Calculated properties

gaseous BH3(PH3), name: trihydrido(phosphine)boron by binary-encounter-Bethe (BEB) theory on Hartree-Fock orbitals with an ωB97M-V threshold (remark: not checked against measurements) -> total electron-impact ionization cross section at 100 eV 7.63 Å², total electron-impact ionization cross section at 200 eV 5.69 Å², total electron-impact ionization cross section at 500 eV 3.18 Å², total electron-impact ionization cross section at 1000 eV 1.89 Å²
a free-standing (001) film of 6 cation layers cut from monoclinic (P21/c) HfO2, 2×1 cell, bare, doped with 2 Y for Hf and 1 O vacancy per 53 Å² cell, dopants in the outermost cation layer by r2SCAN+rVV10 (remark: not checked against measurements) -> solution energy relative to bixbyite Y$_2$O$_3$ and monoclinic HfO$_2$ -0.300 eV per Y, change in E$_{vac}$(dopant side) − E$_{vac}$(far side) due to doping -0.71 eV
an adlayer of atomic F on Si-terminated PtSi(011) (axes b < a < c), 1.58 nm² cell by RPBE//rev-vdW-DF2 (remark: not checked against measurements; lies above a mixture of thinner and denser layers in rev-vdW-DF2; may be far too high, as forms that rebuild the surface were set aside) -> E$_{form}$ per adsorbate (mean, 5.7 nm⁻², F$_2$(g) reference) -4.16 eV
isolated slab with 6 metal-atom layers built from bulk antipolar Pbca ZrO$_2$ in the (100) orientation, indexed on a 10.1 × 5.3 × 5.1 Å cell, with 2 NH3 taken up on each face per 27 Å² cell by LDA on r2SCAN+rVV10 geometries (remark: not checked against measurements) -> surface energy (mean of both faces, relative to the crystal and free NH3 at 0 K) 0.0 J/m2, E − E$_{ref}$ (ref.: bulk monoclinic P21/c with isolated NH$_3$ at 0 K) 39.5 meV per cation, energy of the parent bulk crystal relative to the bulk monoclinic (P21/c) phase 26.4 meV per cation, adsorption energy per NH$_3$ relative to the bare film (negative if favorable) -1.589 eV
amorphous InZnO_x (In/Zn = 1/2), Zn atom (bonded to 4 O; to 5 O without the defect; 2.10 Å from the defect) at an O vacancy (charge 0; the missing O was bonded to 2 In and 2 Zn; nearest metals In at 2.0 Å, Zn at 2.0 Å, Zn at 2.1 Å, In at 2.4 Å and Zn at 3.4 Å) by HSE06 on r2SCAN geometries (remark: such values missed their lab check; a learned potential made the glass; it may ionize in a larger cell) -> zinc-67 quadrupolar coupling C_Q 28.5 MHz
gas-phase reaction MoOF3 → MoOF2 + F by rev-vdW-DF2//PBE0-D3(BJ) -> 298 K enthalpy of reaction 498.3 kJ/mol
(101)-oriented alpha-cristobalite SiO$_2$ with 4.9 Q3 Si-OH surface sites per nm², band of the O-H stretch of weakly hydrogen-bonded OH bonded to Hf and Si (one mode per cell) at the reacting site after the step O-HfCl3* + N2H4 → O-HfCl2(NHNH2)* + HCl (earlier: HfCl4 binds at O-H and loses Cl as HCl), 1.6 nm² cell by r2SCAN+rVV10 (remark: such values missed their lab check in r2SCAN+rVV10; the product may have lower forms; rough for a hydrogen-bonded group) -> anharmonic frequency (Morse estimate) 3425 cm⁻¹
amorphous HfO$_2$ with 6.7 OH/nm², reaction O-H* + MoCl5 → O-MoCl4* + HCl at a full inhibitor layer of 3-hexyne (bound by hexyne + H* → C6H11*; 2.5 per nm²), 1.19 nm² cell by r2SCAN+rVV10 (remark: not checked against measurements; one patch of a glass that a learned potential made) -> reaction energy including product desorption, relative to the separated reactants -0.17 eV
H-transfer step HCOOH(ad) + hfac(ad) → HCOO(ad) + hfacH(ad) on the (0001) facet of Ru, Hhfac: hexafluoroacetylacetone (enol), hfac: hexafluoroacetylacetonate by harmonic transition-state theory on r2SCAN+rVV10//rev-vdW-DF2 (remark: the same calculation in rev-vdW-DF2 missed its lab check on barriers) -> common logarithm of the rate constant of the back reaction in s⁻¹ per site, at 300 °C and unit coverages 7.2
H-capped 4H-SiC(000-1), neutral Ga atom on Si's site, 0.98 nm² cell by rev-vdW-DF2//r2SCAN+rVV10 (remark: r2SCAN+rVV10 missed its lab check; a state is metallic, and so sensitive to the k-mesh) -> segregation energy from the sixth atomic layer to the second atomic layer (negative if favourable) 0.11 eV, segregation energy from the sixth atomic layer to the fourth atomic layer (negative if favourable) 0.02 eV
gaseous aniline, C atom (bonded to N and 2 C), isolated molecule by RPBE ΔSCF on r2SCAN+rVV10 geometries -> vacuum-referenced C 1s core-level binding energy calibrated against one experimental peak 291.19 eV, ΔE$_B$(C 1s) relative to C bound to 4 H in CH$_4$(g) 0.35 eV
reaction MoCl$_4$* + SiH$_3$* → MoCl$_3$* + SiH$_3$Cl* on the Si-terminated tetragonal MoSi$_2$(112) surface by harmonic transition-state theory on RPBE//rev-vdW-DF2 (remark: further bonds break past the saddle) -> log10 of the forward rate constant in site⁻¹ s⁻¹ at 200 °C and unit coverages 1.6, log10 of the forward rate constant in site⁻¹ s⁻¹ at 300 °C and unit coverages 3.2, log10 of the forward rate constant in site⁻¹ s⁻¹ at 400 °C and unit coverages 4.4, common logarithm of the rate constant of the back reaction in s⁻¹ per site, at 300 °C and unit coverages -6.2
Mg/Zr co-substituted wurtzite AlN with cation-site fractions of 8.33% Mg and 8.33% Zr, (0001) film at +2% biaxial strain, one quasi-random Al40Mg4Zr4N48 cell by GGA-PBEsol (remark: the same calculation in HSE06 missed its lab check) -> calculated E$_{gap}$ (counting any defect levels) 2.4 eV
hydrogenated amorphous silicon nitride (SiN:H) with 20% H (modelled as Si44N62H26), one He atom, at one cell's lowest site, centred 2.25 Å from the nearest atom of the undisturbed glass, closest contact He to H 2.29 Å by r2SCAN+rVV10 (remark: not checked against measurements; the glass is a bond-switching model) -> solution energy (relative to the free gas, negative if bound) 0.02 eV, ZPE correction to the solution energy 0.03 eV
[Al(H$_2$O)$_6$]³⁺(aq) + C$_5$HF$_6$O$_2$⁻(aq) ⇌ [Al(C$_5$HF$_6$O$_2$)(H$_2$O)$_4$]²⁺(aq) + 2 H$_2$O, ligand, in any protonation state: hexafluoroacetylacetonate by PBE0-D3(BJ)/SMD//B3LYP-D4 with 12 explicit outer waters (remark: the same calculation in ωB97M-V/SMD missed its lab check; the method's mean absolute error on like measurements is 2.2 log units) -> log10 of the complex formation constant at 25 °C 5.8
rutile germanium dioxide, Sb$_\text{Ge}$, charge +1, no free-carrier scattering, averaged over directions by PBEsol (partly with r2SCAN force constants) + T-matrix and Boltzmann transport (remark: the same calculation in r2SCAN missed its lab check on dopants that give free carriers; the defect's scattering is probably a little low) -> defect concentration n$_d$ that lowers κ$_L$ by 10% at room temperature 1.1e+20 per cm³
180° domain wall on the (110) plane in tetragonal BaTiO$_3$, at -3% biaxial strain across the polar axis by r2SCAN+rVV10 (remark: not checked against measurements) -> E$_{DW}$ 40.3 mJ/m², DW migration barrier (whole wall, one step) 112.8 mJ/m², field for barrierless sideways motion of the domain wall as a whole at T = 0 K 8.6 MV/cm, polarization jump across the domain wall 107.1 μC/cm², interfacial expansion normal to the DW 1 pm, largest Bloch-like polar displacement in the wall 0.000 Å
CCCO_ads on rhodium (211) by optB88-vdW//rev-vdW-DF2 (remark: the same calculation in rev-vdW-DF2 missed its lab check) -> energy of formation from CH$_4$(g), H$_2$O(g) and H$_2$(g) 3.84 eV
1,2,4-triazole adsorbed on bare RuO2(110), coverage 0.85 per nm², intact by r2SCAN+rVV10 (remark: this method missed its lab check; the slab's magnetism is unchecked; the slab's magnetism is probably much exaggerated) -> E$_{ad}$ (negative values indicate attraction to the surface) -2.17 eV
gas-phase dissociative ionization e⁻ + tBuCHO → (CH3)2CCHO + CH3⁺ + 2 e⁻, parent molecule: 2,2-dimethylpropanal by ωB97M-V//ωB97X-D3(BJ) -> thermodynamic energy threshold E$_{thr}$ at 0 K 12.87 eV
cluster of 5 Co atoms on Ti(0001), unreacted with the surface by GGA-PBEsol (remark: the same calculation in r2SCAN+rVV10 missed its lab check; includes a change of the slab's own moment; a larger cell may hold a lower, longer shape; the program warned about an electronic state; the slab's magnetism may be an artefact; its magnetic state differs between methods) -> energy of the heaped or upright form less the flat-lying form 2.46 eV
dissociative electron capture by gaseous FSO$_3$H to give SO$_2$(OH)⁻ and atomic fluorine, parent molecule: fluorosulfonic acid by r2SCAN-D4//ωB97X-D3(BJ) (remark: not checked against measurements) -> thermodynamic energy threshold E$_{thr}$ at 0 K 1.44 eV
Cu2O(100) with 5.6 bridging OH per nm² (a model of copper's native oxide), full inhibitor layer of 3-hexyne (bound by hexyne + H* → C6H11*), 1.43 nm² cell, 2.8 molecules per nm² by optB88-vdW//r2SCAN+rVV10 (remark: r2SCAN+rVV10 missed its lab check on layers' densities and losses; this layer may not form) -> layer-averaged reaction energy per molecule -1.74 eV, reaction energy for re-adsorption of the most weakly bound molecule -1.83 eV
otherwise hydrogen-terminated Si(001)-2×1 surface, reaction SnCl2(g) → SnCl2* (addition to dangling bonds; the Sn atom bridges the two sites) at the two atoms of one dimer (bare Ge and bare Ge), 2.36 nm² cell by RPBE//r2SCAN+rVV10 (remark: not checked against measurements) -> reaction energy ΔE (separated reactants → product) -0.37 eV
melt-quenched amorphous InGaZnO$_4$ (quench rate 270 K/ps), Ga atom (neighbours O at 1.83, 1.86 and 1.87 Å; H at 1.60 Å; nearest metal In at 3.25 Å; 1.6 Å from the defect) at an O vacancy holding one H (charge -1; as H on metal; the missing O was bonded to 2 In, 1 Ga and 1 Zn; nearest metals Zn at 1.8 Å, In at 1.8 Å, Ga at 1.9 Å, In at 2.7 Å and Ga at 3.3 Å) by r2SCAN ΔSCF (remark: not checked against measurements; a learned potential made the glass; it may ionize in a larger cell; metals trap two of the electrons, and in HSE06 such forms are almost never as stable as charge +1; includes a lasting rearrangement of the glass; without the cell's charged background, about 0.2 eV higher per unit of positive charge) -> ΔE$_B$(Ga 2p) with respect to the pristine-film Ga average 0.03 eV
Sn-doped InAs (F-43m, 5.6×10²⁰ cm⁻³, 3.12% of In sites substituted), periodic array of neutral dopants, at the undoped r2SCAN+rVV10 lattice, no spin-orbit coupling by HSE06 on r2SCAN geometries (remark: not checked against measurements) -> E$_F$ − E$_C$ (rigid-band approximation, undoped host at the same electron concentration) 1.359 eV, density of states at the Fermi energy for a rigid-band model of the pristine host with equal electron density 3e+21 per eV per cm³
ruthenium aluminide(211) surface in Pm-3m, No. 221 by rev-vdW-DF2 (remark: not checked against measurements) -> surface energy 2.8 J/m2
amorphous InGaO_x (In/Ga = 3/1), O atom (bonded to 2 In and 1 Ga; to 3 In and 1 Ga without the defect; 3.45 Å from the defect) at an O vacancy (charge 0; the missing O was bonded to 3 In and 1 Ga; nearest metals In at 1.9 Å, In at 2.2 Å, In at 2.5 Å, Ga at 3.1 Å and Ga at 3.5 Å) by HSE06 on r2SCAN geometries (remark: such values missed their lab check; a learned potential made the glass; it may ionize in a larger cell; includes a lasting rearrangement of the glass) -> ¹⁷O quadrupole coupling C_Q (eQV_zz/h) 4.66 MHz
aluminum nitride, As$_\text{N}$, neutral, 1e20 defects/cm³ by PBEsol (partly with r2SCAN force constants) + T-matrix and Boltzmann transport (remark: the same calculation in r2SCAN missed its lab check) -> average defect scattering rate of 2 THz phonons from mass contrast alone 0.83 ns⁻¹, average defect scattering rate of 3 THz phonons from mass contrast alone 5.8 ns⁻¹, average defect scattering rate of 4 THz phonons from mass contrast alone 32 ns⁻¹, average defect scattering rate of 6 THz phonons from mass contrast alone 160 ns⁻¹, average defect scattering rate of 8 THz phonons from mass contrast alone 60 ns⁻¹, average defect scattering rate of 12 THz phonons from mass contrast alone 96 ns⁻¹
Co/Si-terminated CoSi(100) with H in a subsurface interstitial position, the most weakly bound atom of an adsorbed layer of 10.3 H atoms/nm² (8 per cell), with the others left on the surface, most stable site 2.15 to 4.3 Å deep by BEEF-vdW on rescaled rev-vdW-DF2 geometries (remark: the same calculation in rev-vdW-DF2 missed its lab check on pure metals; metastable, as a structure with two adatoms bonded lies lower; reference state: metastable, as a structure with two adatoms bonded lies lower) -> relative energy vs. surface H 1.07 eV
bare Ir(111) slab, O atom (in OS; bonded to S, and to Ir of the surface) of reacted SOCl2 (split into OS (on Ir) and 2 × Cl (on Ir)), coverage 0.98 per nm² by r2SCAN+rVV10 (remark: other products may be lower) -> O-S bond distance 1.59 Å, distance from adsorbate O to the bonded surface Ir atom 2.08 Å, vertical offset Δz from the highest non-H atom of the pre-adsorption surface 2.1 Å
the gas-phase reaction Zn(C2H5)(acac) → Zn(C2H5)(CH3) + CH3C(O)CHCO, acac: acetylacetonate by optB88-vdW//PBE0-D3(BJ) (remark: the same calculation in ωB97M-V missed its lab check on main-group barriers; a bond opens before this saddle, over an unknown barrier) -> ΔH‡_298 (single step) 211.0 kJ/mol